DFT results

[PBEsol] rhombohedral Au₂PtZn₄ (R3̄m, no. 166) (remark: without LO-TO splitting): highest optical phonon frequency at Γ = 198 cm^-1
[PBEsol] tetragonal Ba₂AuAlO₄ (P4/mmm, no. 123) (remark: without LO-TO splitting): highest optical phonon frequency at Γ = 631 cm^-1
[PBEsol] trigonal KRhTe₂ (P3̄m1, no. 164) (remark: without LO-TO splitting): highest optical phonon frequency at Γ = 205 cm^-1
[MACE-MPA-0 (machine-learned potential)] K3TaSeTe3 (R3m), +0.8% uniaxial strain along [1-100] (remark: without LO-TO splitting): highest optical phonon frequency at Γ = 271 cm^-1
[MACE-MPA-0 (machine-learned potential)] orthorhombic YNiB₂ (Amm2, no. 38) (remark: without LO-TO splitting): highest optical phonon frequency at Γ = 903 cm^-1
[PET-OMat-S+D3(BJ) (machine-learned potential)] monoclinic AsNS₂F₆ (C2/m, no. 12) (remark: without LO-TO splitting): highest optical phonon frequency at Γ = 1505 cm^-1
[PBEsol] tetragonal ordered Ba₀.₅Sr₀.₅CdSi₀.₇₅Ge₀.₂₅ (I4mm, no. 107), on the lattice of Ba2Sr2Mg4Si3Ge (remark: without LO-TO splitting): highest optical phonon frequency at Γ = 230 cm^-1
[r2SCAN] Cs4KCuO2Te (P4/mmm) (remark: without LO-TO splitting): highest optical phonon frequency at Γ = 605 cm^-1
[HSEsol] tetragonal HfNi₂Si₂ (I4/mmm, no. 139) (remark: without LO-TO splitting): highest optical phonon frequency at Γ = 512 cm^-1
[r2SCAN] MgHgTeSe (Cm) (remark: without LO-TO splitting): highest optical phonon frequency at Γ = 279 cm^-1
[WC] damiaoite (PtIn₂), +2.25% uniaxial strain along [110] (remark: without LO-TO splitting): highest optical phonon frequency at Γ = 141 cm^-1
[PBEsol] CaGaH5 (P21), +2% biaxial strain in the (001) plane (remark: without LO-TO splitting): highest optical phonon frequency at Γ = 1899 cm^-1
[r2SCAN+D3(BJ)] rhombohedral MgCaO₂ (R3̄m, no. 166), -1.6% biaxial strain in the (0001) plane (remark: without LO-TO splitting): highest optical phonon frequency at Γ = 553 cm^-1
[MACE-MPA-0 (machine-learned potential)] KMg4Sb3 (P4/mmm), at 2 GPa (remark: without LO-TO splitting): highest optical phonon frequency at Γ = 259 cm^-1
[PBEsol] hexagonal CsY₂TlSe₄ (P6̄m2, no. 187), +1% uniaxial strain along [0001] (remark: without LO-TO splitting): highest optical phonon frequency at Γ = 225 cm^-1
[r2SCAN+D3(BJ)] trigonal Zr₃S₂Se₂Te₂ (P3m1, no. 156) (remark: without LO-TO splitting): highest optical phonon frequency at Γ = 305 cm^-1
[r2SCAN] monoclinic Al₃Tl₂P₃S₃ (Pm, no. 6) (remark: without LO-TO splitting): highest optical phonon frequency at Γ = 506 cm^-1
[PBEsol] monoclinic Sr₂ZnO₂Br₂ (C2/m, no. 12), +0.5% biaxial strain in the (100) plane (remark: without LO-TO splitting): highest optical phonon frequency at Γ = 689 cm^-1
[BEEF-vdW] hexagonal SnMgSe₂ (P6₃mc, no. 186) (remark: without LO-TO splitting): highest optical phonon frequency at Γ = 293 cm^-1
[rVV10] orthorhombic Ga₂AlB₂N₅ (Imm2, no. 44), at 6 GPa (remark: without LO-TO splitting): highest optical phonon frequency at Γ = 990 cm^-1
[HSE06] cubic Ta₃W₅ (Im3̄m, no. 229) (remark: without LO-TO splitting): highest optical phonon frequency at Γ = 211 cm^-1
[PET-OMat-S (machine-learned potential)] orthorhombic Sn₃Si₆C (Imm2, no. 44) (remark: without LO-TO splitting): highest optical phonon frequency at Γ = 470 cm^-1
[r2SCAN] monoclinic ordered Cd₀.₂₅Hg₀.₂₅Zn₀.₅S (Cm, no. 8), at 6 GPa (remark: without LO-TO splitting): highest optical phonon frequency at Γ = 353 cm^-1
[HISS] monoclinic Zn₃Al (C2/m, no. 12), -1% biaxial strain in the (010) plane (remark: without LO-TO splitting): highest optical phonon frequency at Γ = 293 cm^-1